Crystal, Space group, Method, Result
BaSn₂S₄, Pnma, r2SCAN+rVV10, occupation n_5p per Ba atom 6.0; occupied Ba 5p band center relative to the valence band maximum -12.71 eV; occupation n_5s per Sn atom 1.5; occupied Sn 5s band center relative to the valence band maximum -6.47 eV; occupation n_5p per Sn atom 1.8; occupation n_3p per S atom 4.9
Rb₃Tl₂Br₉, P3̄m1, r2SCAN+rVV10, closest Tl–Br contact distance 2.64 Å; closest Rb–Br contact distance 3.79 Å
NiFeSe₄, P2₁/c, r²SCAN, single-crystal elastic constant C44 69.8 GPa; single-crystal elastic constant C55 66.6 GPa; single-crystal elastic constant C66 67.5 GPa; single-crystal elastic constant C15 2.6 GPa; single-crystal elastic constant C25 -2.2 GPa; single-crystal elastic constant C35 -0.6 GPa
SrBi₂Te₄, R3̄m, r2SCAN+rVV10 shifted to the HSE06 gap, index of refraction at 589 nm for light polarized perpendicular to the c-axis 5.21; real part of the refractive index for E ∥ c at 589 nm 4.54
K₂Ag₄Se₃, C2/m, HSE06, calculated E_g 0.64 eV
YAgIn, Pnma, r²SCAN, "occupation n_4d per Y atom 2.0; yttrium 4d band centre (filled states only, Fermi level at zero) -2.01 eV; occupation n_4d per Ag atom 9.7; silver 4d band centre (filled states only, Fermi level at zero) -5.17 eV; occupation n_5s per In atom 1.2; indium 5s band centre (filled states only, Fermi level at zero) -5.90 eV"
Pd5AgAu12, C2/m, r²SCAN, "occupation n_4d per Pd atom 9.5; palladium 4d band centre (filled states only, Fermi level at zero) -2.11 eV; occupation n_4d per Ag atom 9.9; silver 4d band centre (filled states only, Fermi level at zero) -4.48 eV; occupation n_5d per Au atom 9.7; gold 5d band centre (filled states only, Fermi level at zero) -4.15 eV"
BaMo(BO3)2, P-1, r2SCAN+U, m_e* 3.10 mₑ